Computed values

GB diffusion of C in the Σ5 (310)[001] symmetric tilt GB of fcc Au by GGA-PBEsol (remark: the same calculation in r2SCAN missed its lab check) => solute segregation energy from the preferred site in bulk gold (negative for binding) -1.01 eV